DFT results

| Compound | Space group | Case | Theory | Remark | Result |
|---|---|---|---|---|---|
| Y-Ni-Cu-Al compound Y₃Ni₂CuAl₃ | - | slab cut parallel to the (101̄0) plane, slab thickness of about 12 Å, indexed in the ordered cell, Y atoms nearest the surface replaced with La | LDA | - | D(E) averaged from about 0.2 eV below to about 0.2 eV above EF 0.773 states/eV per atom |
| Sr-Mg-In compound SrMg₅In₆ | - | slab cut parallel to the (010) plane, film thickness ca. 7 Å, Miller indices {110} in the underlying tetragonal lattice, Al substitution at the outermost In positions | MGGAC | doubtful | D(E) averaged from about 0.2 eV below to about 0.2 eV above EF 0.546 states/eV per atom |
| TbPdIn | P-62m | (10-10) surface, 6.6 Å film | PBEsol | doubtful: the average over energy may be far from the value at the Fermi level itself, and can even change the other way | D(E) averaged from about 0.2 eV below to about 0.2 eV above EF 2.920 states/eV per atom |
| Ni-Cu compound Ni₃Cu₄ | C2/m | - | PBEsol | - | D(E) averaged from about 0.2 eV below to about 0.2 eV above EF 0.935 states/eV per atom; degree of spin polarisation around EF -18.10 %; largest local magnetic moment (spin contribution) 0.148 μB |
| Ti3Cu2O | P4132 | (001) surface, 6.6 Å film | r2SCAN+rVV10 | - | D(E) averaged from about 0.2 eV below to about 0.2 eV above EF 0.950 states/eV per atom |
| Ag2Cu3 | P4/mmm | (100) surface, 4.2 Å film | r2SCAN | - | D(E) averaged from about 0.2 eV below to about 0.2 eV above EF 0.305 states/eV per atom |
| La-Ir-Al compound LaIrAl₃ | I4mm | - | PBEsol | - | D(E) averaged from about 0.2 eV below to about 0.2 eV above EF 0.612 states/eV per atom |
| In-Al compound InAl₅ | P4/mmm | (110) face, d_slab = 6.3 Å | r2SCAN+rVV10 | doubtful | D(E) averaged from about 0.2 eV below to about 0.2 eV above EF 0.377 states/eV per atom |